Relaxed structures from a DFT study of interstitial H in amorphous In-Al-Zn oxide (In:Al:Zn = 3:1:2)

They can include metastable forms and reference structures, such as a clean host or a free molecule. Learned potentials proposed many of the starting structures, and made any amorphous part.

A periodic cell (Al11HIn33O88Zn22, charge +1), relaxed in r2SCAN:
155
Lattice="12.4054 0 0 0 12.4054 0 0 0 12.4054" pbc="T T T"
O 5.971 5.049 0.013
Zn 0.858 6.132 0.048
O 8.416 9.446 0.007
O 6.883 0.049 0.104
O 2.583 7.229 0.104
O 5.276 9.769 0.192
O 1.791 4.505 0.267
In 3.964 5.733 0.399
In 7.731 1.935 0.57
O 8.273 4.104 0.586
In 10.385 4.578 0.69
O 11.778 9.303 0.696
O 3.74 0.286 0.797
Zn 0.86 2.833 0.926
In 6.737 8.363 0.9
In 9.914 10.287 1.121
Zn 10.522 1.173 1.256
In 5.462 11.546 1.308
O 11.424 2.862 1.361
O 12.049 6.486 1.483
In 3.216 8.906 1.475
In 3.975 2.356 1.603
O 7.71 6.563 1.698
O 4.796 7.498 1.692
O 0.888 11.515 1.844
O 6.134 2.515 1.89
O 4.176 4.415 2.035
In 6.813 4.612 2.225
O 1.983 1.987 2.25
O 8.948 1.895 2.378
O 10.245 11.932 2.391
O 9.958 8.44 2.472
In 12.235 8.379 2.644
O 10.003 5.307 2.714
O 4.052 10.542 2.671
In 2.609 12.223 2.667
Al 9.108 6.876 2.763
O 6.866 11.806 2.846
O 1.867 8.511 2.948
O 6.645 8.934 3.052
Zn 12.028 5.494 3.214
Zn 11.997 11.706 3.263
Zn 6.148 1.225 3.396
Al 5.442 7.66 3.351
O 4.218 1.04 3.471
Al 4.212 5.002 3.67
O 5.678 5.965 3.656
Zn 0.964 2.387 3.844
In 9.805 3.37 3.795
In 8.851 0.317 3.871
O 12.048 3.762 4.008
Al 6.988 10.427 3.955
O 7.832 4.25 4.09
O 11.746 9.931 4.103
O 2.644 5.59 4.151
O 0.339 0.64 4.418
O 12.228 7.023 4.365
O 8.651 10.675 4.45
O 8.812 7.282 4.477
Zn 2.272 7.451 4.516
O 2.25 11.258 4.647
O 4.363 8.159 4.675
In 9.897 9.089 4.783
O 7.227 1.276 4.908
O 4.65 3.801 4.894
In 4.002 10.242 4.945
O 10.036 1.613 5.04
Zn 4.036 1.97 5.124
O 5.957 10.654 5.351
O 2.148 2.413 5.493
Zn 6.508 3.875 5.508
Zn 0.651 10.099 5.507
O 10.062 4.31 5.839
In 8.593 5.747 5.779
Zn 11.51 0.767 5.947
Zn 12 3.983 5.945
In 2.651 4.562 5.99
In 1.841 0.268 6.137
O 1.574 8.481 6.15
Zn 5.222 7.13 6.284
O 6.589 5.753 6.396
In 12.24 7.139 6.465
O 10.714 8.534 6.617
O 0.038 11.56 6.733
O 4.864 1.592 6.845
O 0.778 5.254 6.768
O 3.657 6.194 6.813
In 6.947 1.117 6.926
O 11.933 2.388 7.096
O 7.568 3.23 7.148
O 3.361 10.898 7.132
In 9.696 2.659 7.198
O 8.268 9.68 7.204
Zn 6.381 10.168 7.211
O 8.958 0.677 7.43
O 5.083 8.698 7.566
O 3.016 3.635 7.843
H 11.161 10.04 7.808
O 8.879 6.195 7.905
Zn 9.185 8.13 7.91
In 2.799 8.912 7.865
Zn 1.294 2.618 8.046
O 1.828 0.753 8.151
Al 4.366 2.59 8.205
In 9.007 11.231 8.302
O 6.346 11.963 8.29
In 7.078 5.146 8.42
Zn 4.215 12.122 8.415
O 11.626 6.675 8.556
O 10.963 10.366 8.714
Zn 0.814 5.636 8.848
In 3.861 5.604 8.794
O 5.421 3.861 8.87
In 0.413 11.7 8.911
O 2.262 7.007 9.014
O 10.059 3.44 9.128
O 1.103 9.507 9.138
O 5.69 6.572 9.166
Al 5.6 8.3 9.264
O 4.154 1.451 9.485
Zn 11.657 8.459 9.491
O 1.134 3.909 9.642
O 11.339 0.732 9.75
O 6.931 9.322 9.749
In 10.065 5.734 9.817
O 9.602 8.114 9.903
O 4.071 8.832 10.052
O 8.687 11.866 10.222
In 11.81 2.721 10.327
Zn 8.65 3 10.373
O 8.021 4.914 10.362
In 6.612 12.363 10.441
O 4.556 11.604 10.525
O 3.58 4.902 10.749
In 1.983 8.231 10.725
O 1.42 11.86 10.745
O 6.956 2.145 10.825
Al 8.151 8.624 10.816
Al 10.104 0.237 10.916
In 5.429 3.578 10.963
O 0.053 7.456 11.092
In 3.013 0.744 11.169
Al 2.254 3.688 11.16
O 11.315 4.542 11.215
Al 4.178 10.089 11.267
O 1.25 2.161 11.463
O 7.137 7.334 11.521
O 9.595 1.727 11.756
O 3.759 2.684 11.901
Al 7.757 5.722 12.043
O 9.577 6.327 12.061
O 2.576 9.886 12.098
O 10.891 11.727 12.188
In 0.527 10.957 12.336
Zn 10.977 7.6 12.395

A periodic cell (Al11HIn33O88Zn22, charge +1), relaxed in HSE06:
155
Lattice="12.4054 0 0 0 12.4054 0 0 0 12.4054" pbc="T T T"
O 5.969 5.038 0.006
Zn 10.996 7.584 -0.001
O 8.425 9.432 0.016
O 6.861 0.063 0.101
Zn 0.896 6.16 0.084
O 2.62 7.226 0.087
O 1.78 4.504 0.247
O 5.286 9.769 0.194
In 3.976 5.724 0.39
In 7.709 1.931 0.579
O 8.268 4.096 0.582
In 10.373 4.565 0.679
O 11.787 9.31 0.712
O 3.748 0.296 0.801
Zn 0.867 2.827 0.91
In 6.742 8.357 0.904
In 9.925 10.284 1.107
Zn 10.496 1.194 1.261
O 11.426 2.869 1.335
In 5.456 11.542 1.296
O 12.057 6.495 1.492
In 3.231 8.903 1.469
In 3.969 2.361 1.607
O 7.71 6.554 1.708
O 4.801 7.502 1.686
O 0.902 11.547 1.835
O 6.128 2.533 1.897
O 4.142 4.418 2.026
In 6.829 4.612 2.23
O 1.982 1.99 2.252
O 8.929 1.894 2.387
O 10.243 11.929 2.374
O 9.967 8.427 2.474
In 12.239 8.375 2.643
O 10.004 5.29 2.703
O 4.046 10.543 2.662
In 2.625 12.226 2.663
Al 9.117 6.862 2.757
O 6.849 11.791 2.831
O 1.867 8.505 2.915
O 6.646 8.922 3.046
Zn 12.013 5.488 3.221
Zn 12.003 11.7 3.249
Al 5.438 7.654 3.344
Zn 6.145 1.216 3.394
O 4.213 1.056 3.47
O 5.669 5.956 3.635
Al 4.203 5 3.66
In 9.787 3.364 3.811
In 8.849 0.303 3.864
Zn 0.957 2.375 3.85
Al 6.981 10.419 3.943
O 12.027 3.748 4.009
O 7.83 4.252 4.09
O 11.75 9.923 4.096
O 2.647 5.583 4.164
O 0.327 0.627 4.436
O 12.276 7.019 4.364
O 8.648 10.659 4.427
O 8.842 7.262 4.473
Zn 2.234 7.444 4.492
O 4.362 8.159 4.665
O 2.271 11.271 4.651
In 9.899 9.082 4.754
O 7.221 1.208 4.909
O 4.644 3.809 4.888
In 4.004 10.236 4.934
O 10.018 1.604 5.027
Zn 4.031 1.983 5.132
O 5.954 10.623 5.34
O 2.14 2.408 5.508
Zn 6.494 3.918 5.513
Zn 0.643 10.101 5.515
O 10.044 4.305 5.845
In 8.601 5.757 5.792
Zn 11.988 3.98 5.946
Zn 11.494 0.778 5.955
In 2.655 4.569 5.997
In 1.814 0.262 6.129
O 1.569 8.482 6.161
Zn 5.209 7.139 6.287
O 6.605 5.773 6.4
In 12.243 7.145 6.462
O 10.703 8.513 6.583
O 0.031 11.553 6.746
O 0.774 5.261 6.754
O 3.674 6.168 6.829
In 6.95 1.131 6.922
O 4.875 1.608 6.852
O 11.916 2.392 7.1
O 7.559 3.236 7.139
O 3.371 10.882 7.133
In 9.682 2.669 7.206
O 8.277 9.71 7.24
Zn 6.388 10.173 7.211
O 8.954 0.693 7.434
O 5.086 8.698 7.576
O 3.022 3.639 7.842
H 11.181 10.081 7.814
O 8.871 6.201 7.908
Zn 9.201 8.147 7.92
In 2.796 8.928 7.868
Zn 1.305 2.613 8.027
O 1.812 0.741 8.132
Al 4.368 2.597 8.212
In 9.023 11.258 8.309
O 6.343 11.988 8.295
In 7.074 5.156 8.423
Zn 4.225 12.127 8.407
O 11.624 6.679 8.554
O 10.967 10.376 8.719
Zn 0.821 5.646 8.836
In 3.867 5.607 8.803
O 5.426 3.861 8.883
In 0.422 11.709 8.927
O 2.276 7.017 9.013
O 10.043 3.424 9.126
O 1.116 9.515 9.146
O 5.687 6.571 9.169
Al 5.6 8.299 9.267
O 4.128 1.454 9.481
Zn 11.674 8.456 9.501
O 1.123 3.908 9.63
O 11.346 0.742 9.772
In 10.053 5.737 9.812
O 6.936 9.297 9.762
O 9.608 8.102 9.916
O 4.077 8.843 10.054
O 8.684 11.889 10.215
In 11.812 2.732 10.31
Zn 8.652 3.008 10.4
O 8.028 4.926 10.357
In 6.615 12.379 10.444
O 4.566 11.615 10.54
O 3.579 4.892 10.743
In 2.002 8.236 10.722
O 6.947 2.153 10.838
Al 8.155 8.606 10.828
O 1.424 11.859 10.761
Al 10.106 0.235 10.925
In 5.421 3.572 10.967
O 0.079 7.472 11.104
In 3.015 0.747 11.176
Al 2.25 3.687 11.15
O 11.265 4.524 11.193
Al 4.189 10.094 11.27
O 1.255 2.163 11.444
O 7.14 7.326 11.54
O 9.572 1.7 11.786
O 3.759 2.683 11.905
Al 7.761 5.715 12.045
O 9.579 6.32 12.077
O 2.588 9.878 12.101
O 10.895 11.688 12.16
In 0.531 10.96 12.346

A periodic cell (Al11HIn33O88Zn22, charge +1), relaxed in r2SCAN:
155
Lattice="12.4054 0 0 0 12.4054 0 0 0 12.4054" pbc="T T T"
O 5.952 5.053 0.021
O 2.567 7.24 0.002
Zn 10.961 7.634 0.005
O 8.421 9.44 0.01
O 6.949 0.017 0.067
O 5.293 9.766 0.138
O 1.791 4.532 0.263
In 3.923 5.731 0.397
In 7.767 1.926 0.537
O 8.268 4.11 0.569
In 10.379 4.568 0.651
O 11.732 9.354 0.72
O 3.781 0.299 0.794
In 6.713 8.357 0.896
Zn 0.875 2.859 0.982
In 9.874 10.327 1.154
Zn 10.586 1.114 1.273
O 11.417 2.854 1.298
In 5.502 11.542 1.253
In 3.197 8.906 1.422
O 12.058 6.517 1.455
In 3.996 2.37 1.634
O 7.698 6.547 1.669
O 4.764 7.5 1.685
O 6.162 2.511 1.864
O 0.881 11.551 1.854
O 4.176 4.434 2.059
In 6.776 4.609 2.207
O 8.98 1.865 2.341
O 1.998 2.004 2.289
O 9.948 8.416 2.473
O 10.299 11.89 2.485
O 4.093 10.532 2.593
In 2.644 12.247 2.613
O 10.007 5.296 2.686
Al 9.095 6.85 2.736
In 12.233 8.389 2.655
O 6.877 11.804 2.82
O 1.865 8.494 2.898
O 6.633 8.929 3.034
Zn 12.042 5.483 3.163
Zn 6.172 1.225 3.391
Al 5.4 7.682 3.353
Zn 12.079 11.617 3.364
O 4.252 1.09 3.474
Al 4.204 5.033 3.693
O 5.67 5.993 3.661
In 9.796 3.371 3.767
In 8.876 0.314 3.871
Zn 0.98 2.344 3.899
Al 6.995 10.426 3.928
O 12.059 3.745 3.952
O 7.798 4.23 4.082
O 2.667 5.662 4.215
O 11.741 9.868 4.176
O 12.287 6.976 4.362
O 8.646 10.663 4.436
O 0.284 0.632 4.502
O 8.779 7.246 4.452
Zn 2.19 7.53 4.543
O 2.338 11.372 4.523
O 4.338 8.202 4.686
In 9.842 9.05 4.721
In 4.051 10.333 4.815
O 7.244 1.255 4.91
O 4.61 3.828 4.924
O 10.012 1.659 5.025
Zn 3.993 1.969 5.154
O 6.001 10.632 5.343
Zn 6.473 3.816 5.518
O 2.122 2.433 5.558
In 8.513 5.7 5.735
O 10.075 4.349 5.809
Zn 12.012 3.915 5.881
Zn 11.422 0.775 5.996
In 2.647 4.609 6.021
Zn 0.075 9.84 5.997
In 1.76 0.14 6.104
O 1.508 8.461 6.249
Zn 5.153 7.149 6.298
O 6.501 5.733 6.396
In 12.173 7.003 6.463
O 10.791 8.562 6.55
O 4.938 1.661 6.844
O 0.738 5.178 6.824
O 12.274 11.559 6.822
In 7.027 1.091 6.935
O 3.526 6.342 6.947
O 3.445 11.109 6.966
O 11.915 2.392 7.101
O 7.595 3.234 7.145
In 9.72 2.713 7.217
Zn 6.511 10.259 7.226
O 8.396 9.788 7.264
O 9.066 0.664 7.42
O 5.111 8.798 7.543
In 2.953 9.229 7.699
O 3.053 3.672 7.843
O 8.852 6.23 7.822
Zn 9.186 8.152 7.865
Zn 1.328 2.543 7.997
O 1.806 0.675 8.111
Al 4.403 2.624 8.203
H 2.084 6.987 8.22
In 9.453 11.228 8.306
O 6.288 12.012 8.27
In 7.084 5.177 8.409
Zn 4.227 12.259 8.361
O 11.582 6.683 8.568
In 3.91 5.53 8.835
O 5.457 3.876 8.898
Zn 0.54 5.394 8.933
O 1.377 9.533 9.01
In 0.388 11.674 8.969
O 10.063 3.524 9.142
O 5.683 6.612 9.118
O 2.086 6.699 9.151
Al 5.581 8.336 9.241
O 11.115 10.399 9.258
O 4.074 1.52 9.485
Zn 11.518 8.529 9.503
O 1.144 3.757 9.644
O 11.337 0.784 9.764
In 10.004 5.772 9.831
O 6.873 9.377 9.775
O 9.495 8.048 9.865
O 4.041 8.809 10.02
O 8.724 11.874 10.161
Zn 8.618 3.007 10.326
In 11.79 2.716 10.417
O 7.997 4.94 10.356
In 6.67 12.274 10.397
O 4.553 11.62 10.496
In 1.95 8.319 10.664
O 6.946 2.121 10.801
O 3.588 4.858 10.766
Al 8.107 8.647 10.809
O 1.397 11.867 10.786
Al 10.098 0.259 10.911
In 5.435 3.542 10.998
O 0.016 7.585 11.062
In 3.014 0.73 11.188
Al 2.262 3.64 11.191
O 11.405 4.633 11.2
Al 4.181 10.091 11.226
O 7.113 7.343 11.516
O 1.255 2.137 11.55
O 9.593 1.8 11.677
O 3.762 2.673 11.939
Al 7.739 5.735 12.055
O 9.573 6.334 12.062
O 2.585 9.915 12.074
O 10.847 11.874 12.3
Zn 0.827 6.152 12.379
In 0.468 10.999 12.361

A periodic cell (Al11HIn33O88Zn22, charge +1), relaxed in HSE06:
155
Lattice="12.4054 0 0 0 12.4054 0 0 0 12.4054" pbc="T T T"
O 5.951 5.046 0.021
Zn 0.873 6.184 0.02
Zn 10.983 7.613 0.019
O 8.429 9.429 0.013
O 6.922 0.042 0.07
O 5.314 9.77 0.144
O 1.78 4.529 0.24
In 3.939 5.728 0.389
In 7.747 1.927 0.553
O 8.26 4.102 0.564
In 10.364 4.539 0.637
O 11.742 9.364 0.731
O 3.784 0.309 0.796
In 6.722 8.354 0.9
Zn 0.88 2.848 0.959
In 9.886 10.319 1.137
In 5.494 11.543 1.246
Zn 10.561 1.121 1.264
O 11.419 2.848 1.271
In 3.209 8.906 1.423
O 12.074 6.534 1.471
In 3.992 2.379 1.633
O 7.699 6.537 1.676
O 4.77 7.507 1.679
O 6.157 2.536 1.873
O 0.896 11.572 1.852
O 4.135 4.439 2.048
In 6.792 4.612 2.213
O 1.997 2.009 2.287
O 8.967 1.861 2.351
O 9.957 8.396 2.463
O 10.287 11.879 2.47
O 4.088 10.534 2.583
In 2.656 12.262 2.609
O 10.009 5.271 2.669
Al 9.108 6.829 2.723
In 12.241 8.388 2.657
O 6.859 11.789 2.812
O 1.867 8.496 2.881
O 6.637 8.916 3.031
Zn 12.022 5.481 3.178
Al 5.401 7.674 3.344
Zn 6.174 1.221 3.391
Zn 12.078 11.619 3.35
O 4.253 1.121 3.465
O 5.661 5.981 3.636
Al 4.19 5.033 3.68
In 9.781 3.359 3.782
In 8.878 0.295 3.866
Zn 0.975 2.336 3.904
Al 6.994 10.417 3.92
O 12.038 3.732 3.955
O 7.796 4.232 4.084
O 2.668 5.664 4.226
O 11.737 9.864 4.162
O 12.299 6.979 4.368
O 8.807 7.22 4.441
O 8.647 10.64 4.418
O 0.292 0.616 4.514
Zn 2.177 7.532 4.531
O 2.395 11.416 4.523
O 4.342 8.202 4.676
In 9.846 9.032 4.681
In 4.066 10.329 4.791
O 7.245 1.183 4.912
O 4.599 3.841 4.92
O 10.004 1.639 5.013
Zn 3.981 1.985 5.157
O 6.002 10.599 5.337
Zn 6.455 3.864 5.523
O 2.112 2.448 5.57
In 8.52 5.705 5.742
O 10.05 4.332 5.812
Zn 11.993 3.92 5.884
Zn 11.43 0.79 5.999
In 2.648 4.615 6.024
Zn 0.031 9.836 6.003
In 1.751 0.115 6.112
Zn 5.135 7.156 6.309
O 1.501 8.471 6.256
O 6.513 5.753 6.397
In 12.188 7.017 6.467
O 10.781 8.547 6.515
O 4.943 1.67 6.847
O 0.733 5.187 6.808
O 12.283 11.556 6.827
In 7.028 1.106 6.93
O 3.524 6.325 6.961
O 3.445 11.112 6.967
O 11.895 2.401 7.105
O 7.583 3.239 7.135
In 9.705 2.713 7.224
Zn 6.51 10.259 7.233
O 8.397 9.805 7.297
O 9.055 0.679 7.44
O 5.084 8.802 7.558
In 2.937 9.253 7.695
O 3.065 3.676 7.841
O 8.842 6.233 7.821
Zn 9.194 8.16 7.873
Zn 1.336 2.545 7.97
O 1.776 0.671 8.101
Al 4.406 2.625 8.208
H 2.149 6.97 8.208
In 9.433 11.246 8.327
O 6.299 12.032 8.277
In 7.082 5.183 8.41
Zn 4.248 12.262 8.351
O 11.576 6.689 8.566
In 3.915 5.517 8.841
O 5.461 3.873 8.909
Zn 0.556 5.416 8.919
O 1.397 9.544 9.026
In 0.38 11.683 8.982
O 10.044 3.513 9.136
O 5.675 6.606 9.107
O 2.106 6.707 9.143
Al 5.572 8.328 9.245
O 11.111 10.41 9.234
O 4.058 1.512 9.477
Zn 11.517 8.535 9.529
O 1.139 3.765 9.631
O 11.334 0.797 9.79
In 9.998 5.767 9.826
O 6.882 9.339 9.772
O 9.502 8.036 9.877
O 4.053 8.809 10.042
O 8.713 11.893 10.172
In 11.801 2.727 10.387
Zn 8.622 3.014 10.355
O 8.004 4.951 10.351
In 6.666 12.314 10.406
O 4.566 11.627 10.515
In 1.973 8.325 10.664
O 6.935 2.133 10.811
O 3.594 4.85 10.766
Al 8.108 8.626 10.816
O 1.395 11.862 10.799
Al 10.091 0.265 10.924
In 5.431 3.544 11.005
O 0.043 7.601 11.073
In 3.014 0.728 11.189
Al 2.263 3.639 11.18
O 11.355 4.606 11.179
Al 4.199 10.094 11.237
O 1.267 2.137 11.523
O 7.116 7.333 11.534
O 9.561 1.781 11.71
O 3.767 2.67 11.938
Al 7.746 5.729 12.059
O 9.578 6.322 12.077
O 2.603 9.908 12.082
O 10.848 11.86 12.292
O 2.602 7.238 12.401
In 0.471 11.008 12.376

A periodic cell (Al11HIn33O88Zn22, charge -1), relaxed in r2SCAN:
155
Lattice="12.4054 0 0 0 12.4054 0 0 0 12.4054" pbc="T T T"
O 8.35 9.47 0.043
O 6.976 12.326 0.031
O 5.92 5.057 0.087
O 2.51 7.175 0.12
Zn 10.908 7.563 0.146
O 5.271 9.692 0.166
O 1.888 4.471 0.293
In 3.88 5.671 0.437
In 7.77 1.829 0.514
O 8.245 4.021 0.567
In 10.336 4.465 0.704
O 11.826 9.37 0.747
O 3.758 0.246 0.782
Zn 0.92 2.797 0.943
In 6.698 8.285 0.905
In 9.908 10.272 1.116
O 11.462 2.76 1.242
In 5.489 11.5 1.22
Zn 10.591 1.053 1.26
O 12.094 6.405 1.496
In 3.156 8.864 1.482
In 4.008 2.302 1.584
O 7.682 6.486 1.662
O 4.718 7.44 1.721
O 6.15 2.375 1.807
O 0.89 11.571 1.896
O 4.26 4.352 2.096
In 6.715 4.53 2.136
O 10.002 8.198 2.076
O 9.004 1.802 2.339
O 2.011 1.958 2.284
O 10.294 11.843 2.466
O 9.982 5.253 2.709
Al 9.074 6.824 2.728
In 12.155 8.307 2.691
O 4.062 10.498 2.651
In 2.673 12.186 2.669
O 6.816 11.779 2.782
O 1.791 8.561 2.972
O 6.591 8.893 3.005
Zn 12.04 5.419 3.194
Zn 6.22 1.215 3.405
Al 5.378 7.652 3.368
Zn 12.025 11.577 3.351
O 4.266 1.037 3.466
Al 4.232 4.988 3.717
O 5.669 5.982 3.724
Zn 0.905 2.281 3.848
In 9.684 3.395 3.841
In 8.912 0.297 3.905
O 7.683 4.028 3.905
Al 6.938 10.404 3.872
O 11.992 3.682 3.973
O 2.64 5.548 4.139
O 11.641 9.797 4.243
O 8.62 10.62 4.266
O 12.355 6.918 4.384
O 8.838 7.391 4.382
O 0.189 0.598 4.52
Zn 2.203 7.406 4.478
O 2.268 11.285 4.639
O 4.295 8.158 4.68
O 7.214 0.978 4.971
O 4.681 3.838 4.979
In 4.014 10.246 4.993
O 9.911 1.726 5.138
Zn 4.089 1.985 5.104
In 9.748 9.233 5.157
O 6.003 10.513 5.338
O 2.162 2.373 5.436
Zn 6.593 4.23 5.465
Zn 0.707 10.051 5.522
Zn 11.993 3.917 5.894
O 10.057 4.472 5.86
Zn 11.353 0.637 6.046
In 2.66 4.521 5.989
In 1.802 0.289 6.149
In 8.946 6.201 6.069
O 1.578 8.415 6.192
Zn 5.265 7.167 6.274
O 6.837 6.007 6.383
H 10.203 11.785 6.387
In 12.295 7.073 6.5
O 10.38 7.896 6.582
O 4.856 1.58 6.839
O 0.775 5.165 6.783
O 3.756 6.121 6.791
O 0.227 11.425 6.787
In 6.95 1.243 6.979
O 11.872 2.362 7.089
O 7.551 3.392 7.079
O 8.499 9.787 7.15
O 3.391 10.865 7.107
Zn 6.548 10.212 7.224
In 9.689 2.825 7.253
O 5.157 8.722 7.549
O 2.952 3.593 7.84
O 8.79 1.061 7.944
In 2.86 8.898 7.892
Zn 1.212 2.592 8.098
In 9.502 11.442 8.146
O 1.793 0.76 8.17
Al 4.308 2.555 8.194
O 8.866 6.259 8.23
Zn 9.111 8.278 8.201
O 6.306 11.949 8.231
In 7.076 5.131 8.404
Zn 4.265 12.085 8.379
O 11.742 6.743 8.61
O 5.377 3.826 8.814
In 3.876 5.556 8.785
Zn 0.855 5.589 8.861
In 0.467 11.61 8.94
O 2.295 6.948 9.019
O 5.686 6.545 9.134
O 11.105 10.451 9.101
O 10.115 3.642 9.229
Al 5.629 8.268 9.233
O 1.271 9.475 9.189
O 4.117 1.39 9.443
Zn 11.667 8.622 9.529
O 7.022 9.235 9.647
O 1.15 3.879 9.687
O 11.383 0.8 9.764
In 10.225 5.809 9.903
O 4.111 8.779 10.04
O 9.66 8.15 10.064
O 8.781 11.745 10.13
Zn 8.614 2.923 10.275
In 6.731 12.263 10.346
O 7.665 4.698 10.425
In 11.824 2.728 10.462
O 4.605 11.552 10.529
O 3.621 4.878 10.748
O 6.931 2.023 10.771
In 1.948 8.155 10.751
O 1.436 11.863 10.796
Al 10.13 0.199 10.867
In 5.561 3.616 10.927
Al 8.159 8.645 10.865
In 3.073 0.709 11.149
O 12.364 7.473 11.147
Al 2.338 3.638 11.171
Al 4.168 10.039 11.25
O 11.545 4.606 11.371
O 1.33 2.136 11.495
O 7.153 7.311 11.51
O 9.586 1.735 11.641
O 3.859 2.662 11.878
Al 7.709 5.656 12.021
O 9.54 6.174 11.966
O 2.579 9.845 12.097
Zn 0.715 5.961 12.326
O 10.879 11.833 12.276
In 0.539 10.979 12.381

A periodic cell (Al11HIn33O88Zn22, charge -1), relaxed in HSE06:
155
Lattice="12.4054 0 0 0 12.4054 0 0 0 12.4054" pbc="T T T"
O 8.367 9.456 0.045
O 6.956 12.333 0.027
O 5.915 5.052 0.095
O 2.535 7.17 0.11
Zn 10.918 7.549 0.155
O 5.297 9.693 0.16
O 1.892 4.471 0.281
In 3.883 5.662 0.434
In 7.745 1.82 0.524
O 8.24 4.016 0.558
In 10.324 4.45 0.688
O 3.766 0.255 0.788
O 11.834 9.389 0.761
Zn 0.921 2.791 0.927
In 6.705 8.282 0.912
In 9.92 10.272 1.1
Zn 10.561 1.062 1.242
O 11.458 2.763 1.222
In 5.48 11.492 1.209
O 12.101 6.417 1.504
In 3.158 8.863 1.483
In 4.002 2.309 1.586
O 7.684 6.484 1.668
O 4.718 7.454 1.718
O 6.139 2.388 1.807
O 0.906 11.587 1.898
O 4.246 4.358 2.096
In 6.717 4.534 2.131
O 10.014 8.187 2.065
O 8.984 1.794 2.336
O 2.009 1.963 2.28
O 10.282 11.835 2.455
O 4.052 10.498 2.639
O 9.979 5.239 2.689
Al 9.084 6.818 2.721
In 12.153 8.309 2.693
In 2.688 12.187 2.671
O 6.797 11.767 2.772
O 1.784 8.549 2.953
O 6.593 8.89 3.006
Zn 12.019 5.425 3.201
Zn 12.02 11.577 3.338
Zn 6.203 1.198 3.397
Al 5.369 7.661 3.364
O 4.253 1.059 3.469
Al 4.231 4.993 3.716
O 5.66 5.991 3.717
Zn 0.898 2.282 3.844
In 9.668 3.394 3.839
In 8.904 0.294 3.896
O 7.68 4.034 3.892
Al 6.933 10.404 3.869
O 11.976 3.682 3.973
O 2.647 5.551 4.156
O 11.641 9.794 4.244
O 8.613 10.62 4.271
O 12.351 6.925 4.388
O 8.868 7.382 4.378
O 0.178 0.594 4.527
Zn 2.193 7.411 4.472
O 4.293 8.169 4.679
O 2.296 11.308 4.654
O 7.208 0.967 4.96
O 4.679 3.847 4.977
In 4.016 10.246 5.016
O 9.896 1.728 5.106
Zn 4.074 2.001 5.116
In 9.748 9.233 5.15
O 6 10.511 5.333
O 2.147 2.382 5.443
Zn 6.597 4.234 5.459
Zn 0.704 10.046 5.536
Zn 11.974 3.919 5.894
O 10.034 4.471 5.865
Zn 11.321 0.656 6.042
In 2.665 4.534 5.996
In 1.751 0.302 6.128
In 8.949 6.208 6.074
O 1.567 8.403 6.208
Zn 5.267 7.159 6.279
O 6.854 6.003 6.384
H 10.212 11.755 6.375
In 12.286 7.073 6.498
O 10.376 7.896 6.574
O 4.867 1.587 6.844
O 0.771 5.171 6.77
O 3.765 6.109 6.809
O 0.231 11.412 6.799
In 6.954 1.237 6.962
O 11.848 2.371 7.09
O 7.545 3.385 7.087
O 3.413 10.814 7.122
O 8.512 9.8 7.158
Zn 6.555 10.212 7.225
In 9.676 2.837 7.268
O 5.181 8.707 7.552
O 2.96 3.594 7.834
O 8.805 1.044 7.88
In 2.858 8.887 7.904
O 1.776 0.753 8.142
Zn 1.221 2.591 8.082
In 9.515 11.443 8.144
Al 4.309 2.55 8.199
O 8.862 6.254 8.233
Zn 9.093 8.278 8.212
O 6.311 11.96 8.238
In 7.076 5.124 8.403
Zn 4.272 12.076 8.374
O 11.743 6.743 8.611
O 5.374 3.819 8.827
In 3.888 5.551 8.794
Zn 0.868 5.599 8.85
In 0.479 11.611 8.946
O 2.316 6.95 9.032
O 5.691 6.533 9.131
O 11.114 10.479 9.12
O 10.097 3.647 9.236
Al 5.642 8.255 9.231
O 1.282 9.471 9.202
O 4.084 1.379 9.434
Zn 11.675 8.632 9.547
O 7.054 9.191 9.637
O 1.151 3.879 9.677
O 11.388 0.833 9.79
In 10.227 5.812 9.895
O 4.13 8.783 10.035
O 9.673 8.146 10.07
O 8.778 11.781 10.112
Zn 8.615 2.943 10.323
In 6.734 12.285 10.348
O 7.642 4.697 10.426
In 11.839 2.747 10.455
O 4.615 11.555 10.542
O 3.628 4.87 10.747
O 6.92 2.029 10.783
In 1.964 8.16 10.756
O 1.44 11.859 10.808
Al 10.131 0.208 10.867
In 5.56 3.619 10.932
Al 8.169 8.619 10.877
In 3.079 0.706 11.158
Al 2.346 3.635 11.166
O 12.387 7.486 11.16
Al 4.188 10.035 11.251
O 11.529 4.601 11.361
O 1.342 2.139 11.483
O 7.152 7.304 11.528
O 9.558 1.717 11.671
O 3.866 2.661 11.88
Al 7.707 5.649 12.021
O 9.538 6.16 11.953
O 2.601 9.835 12.099
Zn 0.74 5.98 12.349
O 10.88 11.827 12.265
In 0.54 10.993 12.394
